Calculated properties

According to SevenNet-0 (machine-learned potential), SrCaRu2O6 in I-42m (-2% uniaxial strain along [100]) has a strain energy of 1.685 meV per atom and a uniaxial stress σ (positive in tension) of -2.208 GPa. At the PET-OMAD-S (machine-learned potential) level, AlYO₃ in #148 ((0001) in-plane biaxial strain of +1.5%) shows a strain energy of 6.376 meV per atom and a mean biaxial stress (tension positive) of 5.857 GPa. According to vdW-DF-C09, SnPbO2 in Cmc21 (+4.5% biaxial strain in the (001) plane) has a strain energy of 22.34 meV per atom and a mean biaxial stress (tension positive) of 4.120 GPa. At the r²SCAN level, ZnS in #156 (+0.8% axial strain in the [1-100] direction) shows a strain energy of 0.354 meV per atom and a uniaxial stress σ (positive in tension) of 0.851 GPa. According to rigid-ion Morse (force field), eskolaite (Cr₂O₃) ((10-10) in-plane biaxial strain of -1%) has a strain energy of 2.446 meV per atom and a mean biaxial stress (tension positive) of -4.010 GPa. According to GGA-PBE, NbTaLiNaO₆ in #146 ((10-10) in-plane biaxial strain of +2%) has a strain energy of 5.411 meV per atom and a mean biaxial stress (tension positive) of 3.771 GPa. At the SevenNet-l3i5+D3(BJ) (machine-learned potential) level, Sn4S7Se in Cm (-3% biaxial strain in the (100) plane) shows a strain energy of 20.17 meV per atom and a mean biaxial stress (tension positive) of -4.952 GPa. At the AM05 level, Rb₂GeS₃ in #12 ((001) in-plane biaxial strain of +3%) shows a strain energy of 4.989 meV per atom and a mean biaxial stress (tension positive) of 0.754 GPa. According to MACE-MPA-0+D3(BJ) (machine-learned potential), Ga2Al2PSb3 in Pm (+2.25% biaxial strain in the (001) plane, other dimensions held) has a strain energy of 11.69 meV per atom and a mean biaxial stress (tension positive) of 2.971 GPa. At the PBEsol+D3(BJ) level, a sheet of Bi2Se2Te (+0.75% biaxial strain in its plane) shows a strain energy of 0.634 meV per atom and an average in-plane stress (tensile positive) of 0.593 N/m. According to GGA-PBE, w-InN ((0001) in-plane biaxial strain of +1.5%) has a strain energy of 4.847 meV per atom and a mean biaxial stress (tension positive) of 3.429 GPa. At the PET-MAD-S 1.6 (machine-learned potential) level, TiZrBa₂O₆ in #123 ((100) in-plane biaxial strain of -0.5%) shows a strain energy of 0.765 meV per atom and a mean biaxial stress (tension positive) of -1.782 GPa. According to GGA-PBE, brookite TiO₂ (-0.5% axial strain in the [010] direction) has a strain energy of 0.176 meV per atom and a uniaxial stress σ (positive in tension) of -0.898 GPa. According to MACE-MPA-0 (machine-learned potential), In6PAs5 in Cm (-4.5% biaxial strain in the (100) plane, other dimensions held) has a strain energy of 48.48 meV per atom and a mean biaxial stress (tension positive) of -6.515 GPa. At the GGA-PBEsol level, SnTiSr₂O₆ in #87 (+1.6% axial strain in the [100] direction) shows a strain energy of 2.201 meV per atom and a uniaxial stress σ (positive in tension) of 3.536 GPa. At the MACE-MPA-0 (machine-learned potential) level, V5P4Br4 in Cm (+1% biaxial strain in the (001) plane) shows a strain energy of 0.695 meV per atom and a mean biaxial stress (tension positive) of 0.552 GPa. According to r²SCAN+rVV10, 1T-HfSe2 in P-3m1 (-3% biaxial strain in the (0001) plane, other dimensions held) has a strain energy of 23.71 meV per atom and a mean biaxial stress (tension positive) of -5.250 GPa. According to GFN1-xTB (tight binding), MoW₃S₂Se₆ in #156 ((0001) in-plane biaxial strain of +1.6%) has a strain energy of 5.680 meV per atom and a mean biaxial stress (tension positive) of 2.976 GPa. According to MACE-MPA-0 (machine-learned potential), NbTeF2 in P4/mmm (+1.2% biaxial strain in the (001) plane) has a strain energy of 4.331 meV per atom and a mean biaxial stress (tension positive) of 2.469 GPa. At the SevenNet-l3i5 (machine-learned potential) level, Al₃GaZn₆O₁₂ in #8 ((001) in-plane biaxial strain of +1%) shows a strain energy of 1.459 meV per atom and a mean biaxial stress (tension positive) of 2.123 GPa. At the EAM (force field) level, TiW in Pm-3m (+2.4% uniaxial strain along [111]) shows a strain energy of 8.822 meV per atom and a uniaxial stress σ (positive in tension) of 6.936 GPa. According to DFT-LDA, GeSi₂O₆ in #21 (uniaxial strain ∥ [001]: +3%, transverse dimensions constant) has a strain energy of 6.381 meV per atom and a uniaxial stress σ (positive in tension) of 5.100 GPa. At the PET-OMat-S (machine-learned potential) level, Si2CGe in P-4m2 (+2% biaxial strain in the (001) plane) shows a strain energy of 4.927 meV per atom and a mean biaxial stress (tension positive) of 2.945 GPa. According to revTPSS, sudburyite (PdSb) in P63/mmc (+3% biaxial strain in the (10-10) plane) (remark: doubtful) has a strain energy of 12.59 meV per atom.